Simulation summary

With HSE, we obtain for hafnium germanate (I4₁/amd, no. 141) a calculated band gap of 6.2 eV.